When Nb2TaHfC3N in #123 is calculated with r²SCAN, the bulk modulus is 296 GPa.
We ran r²SCAN on dialuminium titanium pentaoxide (Al2TiO5) in #62 and found that its bulk modulus is 207 GPa.
When cubic VSrO3 is calculated with PBEsol, the bulk modulus is 201 GPa.
When Al2IrRe4 in #139 is calculated with r²SCAN, the bulk modulus is 292 GPa.
We ran r²SCAN on Ca2Ga2O5 in Ima2 and found that its bulk modulus is 145 GPa.
We ran r²SCAN on SnKSb in #186 and found that its bulk modulus is 24 GPa.
We ran r²SCAN+rVV10 on Y2O2Se in P63/mmc and found that its bulk modulus is 122 GPa.
Experiment gives CrVO4 (CrVO4-type, Cmcm) a bulk modulus of 63 GPa. We ran r²SCAN+U on chromium(III) vanadate (CrVO4) in #9 and found that its bulk modulus is 145 GPa.
We ran r²SCAN on AlNaK2GeS5 in #1 and found that its bulk modulus is 10 GPa.
When MgLi3B6C6 in #149 is calculated with r²SCAN, the bulk modulus is 147 GPa.
We ran r²SCAN+rVV10 on Cs7CuPb8 in Pa-3 and found that its bulk modulus is 13 GPa.
We ran r²SCAN on MgCu2O4 in #29 and found that its bulk modulus is 123 GPa.